{"formula": "MgSnBi2", "sg": "I-42d", "xc": "r2SCAN+rVV10", "absorption cross section per unit volume of a small sphere in water from 400 to 700 nm [μm²/μm³]": 10, "absorption cross section per unit volume of a small sphere in water from 700 to 1350 nm [μm²/μm³]": 4.4}
{"formula": "Cu2ZnSnTe3Se", "sg": "Cm", "xc": "r2SCAN+rVV10", "absorption cross section per unit volume of a small sphere in water from 400 to 700 nm [μm²/μm³]": 7.5, "absorption cross section per unit volume of a small sphere in water from 700 to 1350 nm [μm²/μm³]": 4.4}
{"formula": "La3Au2", "sg": "P4/mbm", "xc": "r2SCAN", "absorption cross section per unit volume of a small sphere in water from 400 to 700 nm [μm²/μm³]": 34, "absorption cross section per unit volume of a small sphere in water from 700 to 1350 nm [μm²/μm³]": 4.2}
{"formula": "EuMn2Sb2", "sg": "P-3m1", "xc": "r2SCAN+rVV10", "absorption cross section per unit volume of a small sphere in water from 400 to 700 nm [μm²/μm³]": 9.4, "absorption cross section per unit volume of a small sphere in water from 700 to 1350 nm [μm²/μm³]": 2.3}
{"formula": "CaHf2P3", "sg": "P-3m1", "xc": "r2SCAN", "absorption cross section per unit volume of a small sphere in water from 400 to 700 nm [μm²/μm³]": 11, "absorption cross section per unit volume of a small sphere in water from 700 to 1350 nm [μm²/μm³]": 11}
{"formula": "Mg4Pd5Au", "sg": "P4/mmm", "xc": "r2SCAN", "absorption cross section per unit volume of a small sphere in water from 400 to 700 nm [μm²/μm³]": 26, "absorption cross section per unit volume of a small sphere in water from 700 to 1350 nm [μm²/μm³]": 4.8}
{"formula": "Fe4Co", "sg": "R-3m", "xc": "r2SCAN", "absorption cross section per unit volume of a small sphere in water from 400 to 700 nm [μm²/μm³]": 15, "absorption cross section per unit volume of a small sphere in water from 700 to 1350 nm [μm²/μm³]": 5.4}
{"formula": "BaCaPt2Zn2", "sg": "P-3m1", "xc": "r2SCAN", "absorption cross section per unit volume of a small sphere in water from 400 to 700 nm [μm²/μm³]": 20, "absorption cross section per unit volume of a small sphere in water from 700 to 1350 nm [μm²/μm³]": 7.4}